Q: What does r²SCAN+rVV10 give for a free-standing (001) film of 7 cation layers cut from polar orthorhombic (Pca21) Hf0.5Zr0.5O2 (polar axis c, Hf and Zr in alternate planes, bare, faces named by its polarization as cut) (remark: not checked against measurements)?
A: The energy of the crystal that it was cut from relative to the bulk monoclinic (P21/c) phase is 39.3 meV per cation.